Simulation summary

[optB88-vdW//rev-vdW-DF2] the reaction BH3* + Cl* → BH2* + HCl* on Ru(0001) (remark: not checked against measurements): reaction energy for separately adsorbed reactants and products = 2.03 eV
[PBE0-D3(BJ)//ωB97X-D3(BJ)] the gas-phase dissociative ionization e⁻ + MoOBr → MoBr⁺ + O + 2 e⁻ (remark: not checked against measurements): 0 K thermochemical threshold energy = 13.98 eV
[ωB97M-V//ωB97X-D3(BJ)] gaseous BrF4, name: bromine tetrafluoride: cation relaxation energy (E_relaxed − E_neutral geometry) = -1.68 eV, E(anion, optimized) − E(anion, neutral geometry) = -1.29 eV
[r2SCAN ΔSCF] diamond cubic elemental silicon, complex of H at an interstitial site and an Al substitutional (H_i–Al_Si), charge 0, atom: Si with 1 H at 1.52 Å and 3 Si at 2.34 Å, 1.5 Å from the defect (remark: such values missed their lab check; one k-point can split like atoms by about 0.3 eV; the frozen core may make Si's shifts 10 to 20% too large): initial-state contribution to the Si 2p core-level shift relative to the perfect crystal = 0.43 eV, final-state term of the Si 2p CLS (referenced to the defect-free bulk) = 0.07 eV
[r2SCAN-D4//PBE0-D3(BJ)] gas-phase reaction TaCl4(iPr-amd) → TaCl4 + iPr-amd, iPr-amd: N,N'-diisopropylacetamidinato (remark: not checked against measurements): enthalpy of bond dissociation at 298 K = 370.9 kJ mol⁻¹
[HSE06 ΔSCF on r2SCAN+rVV10 geometries] gaseous bis(acetylacetonato)palladium (Pd(acac)2), C atom (bonded to O and 2 C; one of 4 alike), free gas-phase molecule (remark: its lab check passed, but lacked some of these elements): C 1s XPS binding energy on the vacuum scale with single-line experimental calibration = 292.31 eV, C 1s CLS relative to C coordinated to 4 H in an isolated CH4 molecule = 1.47 eV
[PBEsol + transition-state theory with r2SCAN vibrations] Al5Mo (R-3c), stoichiometric crystal (remark: the same calculation in r2SCAN missed its lab check on diffusion in compounds; a lower path may exist): Ea of Al net-transport diffusivity (not tracer) at 300 °C, ⊥ c = 1.38 eV, base-10 logarithm of the in-plane (basal) diffusion coefficient of Al for net transport rather than tracer motion, in cm²/s, at 100 °C = -20.3, base-10 logarithm of the in-plane (basal) diffusion coefficient of Al for net transport rather than tracer motion, in cm²/s, at 300 °C = -13.8, base-10 logarithm of the in-plane (basal) diffusion coefficient of Al for net transport rather than tracer motion, in cm²/s, at 400 °C = -12.0
[harmonic transition-state theory on rev-vdW-DF2] the reaction SiF2CH3* → SiFCH3* + F* on Si-terminated C49-TiSi2(021) (axes a < c < b) (remark: this method missed its lab check on barriers): base-10 logarithm of the forward reaction rate constant in s⁻¹ at 200 °C = 4.6, base-10 logarithm of the forward reaction rate constant in s⁻¹ at 300 °C = 6.0, base-10 logarithm of the forward reaction rate constant in s⁻¹ at 400 °C = 6.9, log10 of the site-normalized backward rate constant in s⁻¹ at unit coverages, 300 °C = 7.3